DFT results

| Formula | Space group | Case | Theory | Remark | Result |
|---|---|---|---|---|---|
| diamond cubic Si | Fd-3m | Cu on Si's site, charge -1 | r2SCAN meta-GGA | such values missed their lab check; the ground state's spin is unsure; one k-point can split like atoms by about 0.3 eV; the frozen core may make Si's shifts 10 to 20% too large | initial-state Si 2p BE shift vs. the perfect crystal (avg. of 3 atoms, 3.9 Å from defect center) -0.45 eV; Si 2p initial-state CLS (binding-energy scale, perfect-crystal reference) of one atom at a distance of 4.0 Å from the defect centre -0.40 eV |
| 4H-SiC | P63mc | B on C's site next to a vacancy of C, 4H polytype, charge +1, on the C site with 4 Si at 1.89 Å | r2SCAN meta-GGA | such values missed their lab check; the frozen core may make Si's shifts 10 to 20% too large | Si 2p initial-state CLS (binding-energy scale, perfect-crystal reference) of one atom at a distance of 1.2 Å from the defect centre 0.27 eV; initial-state Si 2p BE shift vs. pristine bulk (2-atom average, 2.5 Å from defect center, 3rd highest value of 3 site types there) -0.32 eV; Si 2p BE shift vs. defect-free bulk in the initial-state approximation (single atom 2.5 Å from the defect centre, 2nd highest in value of 3 environments at this distance) 1.01 eV; initial-state Si 2p BE shift vs. pristine bulk (one atom at 2.5 Å from the defect center, highest-valued of 3 distinct environments there) 1.12 eV; Si 2p binding energy shift from the defect-free crystal in the initial-state approximation, for one atom 3.3 Å from the defect centre (lower value of 2 site types at this distance) -0.16 eV; Si 2p BE(defective) − BE(pristine), initial state only, single atom, higher-valued of 2 kinds of site at 3.3 Å from the defect centre 0.95 eV |
| α-quartz SiO₂ | - | zinc on the silicon site (Zn_Si), charge state -2 | r2SCAN meta-GGA | such values missed their lab check; the frozen core may make Si's shifts 10 to 20% too large | initial-state Si 2p BE shift vs. the perfect crystal (avg. of 4 atoms, 3.1 Å from defect center) -2.52 eV |
| β-Si3N4 | P63/m | O on N's site, charge +1, on the N site with 3 Si at 1.73 Å | r2SCAN meta-GGA | such values missed their lab check; the frozen core may make Si's shifts 10 to 20% too large | initial-state Si 2p BE shift vs. the perfect crystal (avg. of 3 atoms, 1.8 Å from defect center) 1.30 eV; Si 2p initial-state CLS (binding-energy scale, perfect-crystal reference) of one atom at a distance of 3.4 Å from the defect centre 0.49 eV |